{"formula": "In5Cl9", "sg": "R-3c", "case": "under 1.5 GPa", "xc": "DFT-PBEsol", "change in volume [%]": -7.442}
{"formula": "PbHgSSe", "sg": "R3m", "case": "under 2 GPa", "xc": "rev-vdW-DF2", "change in volume [%]": -4.894}
{"formula": "BaAl2ZrO6", "sg": "R32", "case": "at 4 GPa", "xc": "DFT-PBE", "change in volume [%]": -2.415}
{"formula": "ZnHfP2", "sg": "R3m", "case": "under 4 GPa", "xc": "DFT-PBE", "change in volume [%]": -5.530}
{"formula": "PtCuAl", "sg": "I4mm", "case": "under 6 GPa", "xc": "DFT-PBEsol", "change in volume [%]": -3.173}
{"formula": "CdPbO2", "sg": "P4mm", "case": "at 1.5 GPa", "xc": "rev-vdW-DF2", "change in volume [%]": -4.961}
{"formula": "SrSnS3", "sg": "R3m", "case": "under 2 GPa", "xc": "DFT-PBE", "change in volume [%]": -3.801}
{"formula": "AlB3N2P2", "sg": "R3m", "case": "at 6 GPa", "xc": "DFT-PBEsol", "change in volume [%]": -2.826}
{"formula": "SnGe2SiO8", "sg": "P3", "case": "under 15 GPa", "xc": "DFT-PBE", "change in volume [%]": -20.31}
{"formula": "SnPb3", "sg": "P3m1", "case": "under 1.5 GPa", "xc": "DFT (LDA)", "change in volume [%]": -3.714}
{"formula": "Sr2ScS3F", "sg": "I4mm", "case": "at 4.5 GPa", "xc": "DFT-PBE", "change in volume [%]": -6.960}
{"formula": "PtNi3Ge4", "sg": "P4/mmm", "case": "under 10 GPa", "xc": "DFT-PBEsol", "change in volume [%]": -5.466}
{"formula": "FeNi5", "sg": "P-3m1", "case": "at 2 GPa", "xc": "DFT-PBE", "change in volume [%]": -1.010}
{"formula": "GdYN2", "sg": "P-6m2", "case": "under 15 GPa", "xc": "DFT-PBEsol", "change in volume [%]": -8.865}
{"formula": "ordered W0.5Mo0.5O3", "sg": "P4cc", "case": "under 2.5 GPa", "xc": "DFT-PBEsol", "change in volume [%]": -3.349}
{"formula": "Bi3TiAl2O9", "sg": "P4/mmm", "case": "under 4 GPa", "xc": "DFT-PBEsol", "change in volume [%]": -1.977}